{"formula": "SrMgAl2", "sg": "R3m", "xc": "GGA-PBEsol", "bulk modulus [GPa]": 35}
{"formula": "Al₃PAsSb", "sg": "P3m1, trigonal", "xc": "GGA-PBEsol", "bulk modulus [GPa]": 68}
{"formula": "Ga3Al2N4P", "sg": "Cm", "xc": "PET-OMat-S (machine-learned potential)", "bulk modulus [GPa]": 143}
{"formula": "GaAg₂Rh", "sg": "P4/mmm, tetragonal", "xc": "PET-MAD-S 1.6 (machine-learned potential)", "bulk modulus [GPa]": 128}
{"formula": "Hg₆S₂Te₃Se", "sg": "P1, triclinic", "xc": "PET-MAD-S 1.6 (machine-learned potential)", "bulk modulus [GPa]": 45}
{"formula": "GaHg₂AgSe₄", "sg": "I-42m, tetragonal", "xc": "GGA-PBEsol", "bulk modulus [GPa]": 56}
{"formula": "Li₂CsSb", "sg": "R-3m, rhombohedral", "xc": "PBEsol+D3(BJ)", "bulk modulus [GPa]": 19}
{"formula": "AlNiCuHf", "sg": "F-43m, cubic", "xc": "GGA-PBEsol", "bulk modulus [GPa]": 162}
{"formula": "SnAlMo₄C₂", "sg": "P-6m2, hexagonal", "xc": "PET-OMAD-S (machine-learned potential)", "bulk modulus [GPa]": 174}
{"formula": "InSr₂KBr₆", "sg": "R3, rhombohedral", "xc": "GGA-PBEsol", "bulk modulus [GPa]": 18}
{"formula": "AgYSrSe₃", "sg": "Cmcm, orthorhombic", "xc": "GGA-PBEsol", "bulk modulus [GPa]": 50}
{"formula": "MgCd2HgTe4", "sg": "I-42m", "xc": "GGA-PBEsol", "bulk modulus [GPa]": 40}